diffusion of B along the coincidence interface between Cu(111) and Ti-terminated TiN(111), periodic interface cell with 4:3 surface cells, 30° between the lattices, TiN strain -2.4% × -2.4% by RPBE (remark: the same calculation in r2SCAN missed its lab check; an idealized interface) -> migration barrier of the interstitial B (along [-101]) 0.63 eV, migration barrier of the interstitial B (along [1-21]) 0.63 eV